| Formula | Space group | Theory | Bulk modulus [GPa] |
|---|---|---|---|
| orthorhombic tantalum molybdenum silicide TaMo2Si6 | C222, orthorhombic | DFT-PBEsol | 212 |